Formula; Space group; System; Method; Remark; Result
gas-phase reaction SiCl2(NCMe) → SiCl2 + MeCN; -; NCMe: acetonitrile; a collision-limit estimate on ωB97M(2)//PBE0-D3(BJ); "not checked against measurements; at the collision or kT/h limit"; log10(k∞,max/s⁻¹) at 300 °C 13.1
TiC; Fm-3m; randomly distributed C vacancies, 2.9 per 100 lattice sites, or 6% of the C sites, atoms at rest, averaged over directions; r²SCAN + Kubo-Greenwood on PBEsol geometries; "not checked against measurements; the cells have too few levels near the Fermi level for a sure extrapolation"; "electrical resistivity in the T → 0 limit 177 uOhm cm; ρ_res/c (c = defect concentration) 61 μΩ cm per % of sites"
otherwise H-passivated 4H-SiC(0001) surface with bilayer-high steps; -; "reaction SiH2(g) → SiH2* (addition to dangling bonds; the Si atom bridges the two sites) at an atom of a step's edge and the lower terrace's nearest (bare C and bare Si), 2.62 nm² cell"; r²SCAN+rVV10; a structure isn't fully relaxed; ZPE(product) − ZPE(separated reactants) 0.21 eV
gaseous ReH3⁺; -; quartet, cation of: rhenium trihydride; ωB97X-D3(BJ); -; zero-point energy correction 0.483 eV
gas-phase reaction PMe2Ph → PMe2 + Ph; -; -; a collision-limit estimate on r²SCAN-D4//PBE0-D3(BJ); not checked against measurements; "log10(k∞,max/s⁻¹) at 200 °C -16.2; log10(k∞,max/s⁻¹) at 300 °C -10.0; log10(k∞,max/s⁻¹) at 400 °C -5.7"
wurtzite Al0.75Sc0.25N with 4.17% Lu on the cation sublattice; -; stress-free, one quasi-random Al34Sc12Lu2N48 cell; DFT-LDA; the same calculation in HSE06 missed its lab check; calculated band gap (counting any defect levels) 3.4 eV
amorphous In-Ga-Zn-O (In:Ga:Zn = 2:3:1); -; "O atom (bonded to 3 In; 3.32 Å from the defect) at an O vacancy (charge 0; the missing O was bonded to 2 In, 1 Ga and 1 Zn; nearest metals Ga at 1.6 Å, In at 1.7 Å, Zn at 2.1 Å, In at 2.5 Å and In at 3.5 Å)"; r²SCAN; "not checked against measurements; a learned potential made the glass; with the core hole its sign may differ"; "O 1s binding energy shift without final-state effects, relative to the O average in the defect-free film -0.65 eV; initial-state O 1s core-level binding energy shift relative to the same atom in the defect-free structure 0.09 eV"
diamond cubic Si; -; Hf_i, net spin 3 μB at charge +1 and 2 μB at charge 0; HISS; "the spin is unsure; such values missed their lab check"; "FWHM at 0 K of the luminescence from electron capture by a centre of charge +1 0.09 eV; FWHM at 0 K of the luminescence from hole capture by a centre of charge 0 0.11 eV"
Rh self-diffusion along the Σ3 (111)[1-10] symmetric tilt grain boundary in fcc Rh; -; -; GGA-PBEsol; the same calculation in r2SCAN missed its lab check; "activation enthalpy of diffusion in the [1-10] direction, including any defect formation enthalpy 3.62 eV; activation enthalpy of diffusion in the [11-2] direction, including any defect formation enthalpy 3.62 eV; activation energy in the easiest direction minus the bulk value -0.45 eV"
(Al, Ga)-codoped ZrO2 in the antipolar Pbca structure (3.12% and 3.12% cation substitution, respectively, with compensating vacancies at 1.56% of O sites); -; stress-free, one quasi-random Zr30AlGaO63 cell; r²SCAN+rVV10; -; "Bader charge of Al (average) 2.59 e; Bader charge of Zr (average) 2.69 e; Bader charge of Ga (average) 2.00 e; Bader charge of O (average) -1.35 e"
layered hexagonal AlN alloyed with La (8.33% of the cation sublattice), flat layers imposed; -; clamped to the wurtzite phase's (0001) plane at 0% biaxial strain, one quasi-random Al44La4N48 cell; r²SCAN+rVV10; not checked against measurements; "lattice parameter a 3.179 Å; c 4.756 Å"
a 5-layer stack of MoSe2 in AbA BcB CaC AbA BcB stacking; -; sites lettered from the bottom, anions in capitals; HSE06 on r²SCAN+rVV10 geometries; not checked against measurements; "CBM energy at 0.56 of the distance from Γ to K, referenced to the top-surface vacuum level -4.022 eV; share of the CBM partial charge density in layer 1 from the bottom 24 %; share of the CBM partial charge density in layer 2 from the bottom 39 %; share of the CBM partial charge density in layer 3 from the bottom 26 %; share of the CBM partial charge density in layer 4 from the bottom 10 %; share of the CBM partial charge density in layer 5 from the bottom 2 %"